Calculated properties

crystal, symmetry, case, theory, remark, result, expt.
Ba2H2O2BrCl, P3m1, 1 + 1 superlattice, GGA-PBEsol, -, "relative permittivity εr (electronic contribution, averaged over directions) 3.007; zero-frequency electronic refractive index (directional average) 1.734; ne − no -0.012", -
NiPtO4, "P-3m1, No. 164", "(1,1) superlattice", LDA+U, doubtful, "relative permittivity εr (electronic contribution, averaged over directions) 13.34; zero-frequency electronic refractive index (directional average) 3.653", -
ordered ZnSe0.25Te0.75, "R3m, No. 160", -, GGA-PBEsol, doubtful, "relative permittivity εr (electronic contribution, averaged over directions) 9.085; zero-frequency electronic refractive index (directional average) 3.014", -
NaCl-type potassium bromide, -, -, r2SCAN+D4, -, "relative permittivity εr (electronic contribution, averaged over directions) 2.459; zero-frequency electronic refractive index (directional average) 1.568; ne − no 0.000", "electronic permittivity 2.3 (NaCl type, infrared reflectivity oscillator fit), refractive index 1.56 (at 632 nm)"
CuC2N3, Cmcm, -, EV93, -, "relative permittivity εr (electronic contribution, averaged over directions) 3.714; zero-frequency electronic refractive index (directional average) 1.927", -
Lu2TaNbO8, "C2, No. 5", "(1,1) superlattice", GGA-PBEsol, -, "relative permittivity εr (electronic contribution, averaged over directions) 4.954; zero-frequency electronic refractive index (directional average) 2.226", -
LiTaO2, "P63/mmc, No. 194", -, GGA-PBEsol, -, "relative permittivity εr (electronic contribution, averaged over directions) 7.718; zero-frequency electronic refractive index (directional average) 2.778", -
NaLiB2C2, P-6m2, 2 + 2 superlattice, GGA-PBEsol, doubtful, "relative permittivity εr (electronic contribution, averaged over directions) 9.920; zero-frequency electronic refractive index (directional average) 3.150", -
NbIrSi, "F-43m, No. 216", -, GGA-PBEsol, doubtful, "relative permittivity εr (electronic contribution, averaged over directions) 21.10; zero-frequency electronic refractive index (directional average) 4.593", -
Ag2AlGaO4, "P-3m1, No. 164", "(3,3) superlattice", r2SCAN+D3(BJ), -, "relative permittivity εr (electronic contribution, averaged over directions) 5.449; zero-frequency electronic refractive index (directional average) 2.334", -